* Zr2PtSiGe in I4/m, on the lattice of Ti2PtSiGe: HSEsol density of states N(E) averaged over approximately EF ± 0.4 eV 0.295 states/eV per atom
* AgF, 2D sheet, in-plane strain: -2%, biaxial: r²SCAN total energy per atom referenced to zero strain 4.978 meV/atom, avg. in-plane σ2D (tension > 0) -0.980 N/m